* monoclinic Al7BN8 (Cm, #8), tungsten dopant on a boron site (W_B), ordered phase of the alloy: r²SCAN (remark: the spin is unsure) local magnetic moment on the W atom in charge state -1, within its PAW sphere 2.75 μ_B